orthorhombic CdHg₂SSeTe (Imm2) was studied in PET-OMat-S (machine-learned potential), where its formation energy referenced to the Imm2 phases of Cd₃SSeTe and Hg₃SSeTe equals -16.16 meV atom⁻¹.